Compound	Symmetry	Case	Theory	Conduction-band effective mass [m0]
CuC2N3	Cmcm	applied [001]–[100] shear of +3.6%	HSE06+D3(BJ)	0.38
TlLi2BiCl6	R-3	-	GGA-PBEsol	0.74
ordered PbHg1.5Zn0.5S3	P3m1	-	r²SCAN	0.20
ordered BeZnS0.5Te1.5	Pmm2	1 GPa	r²SCAN	0.36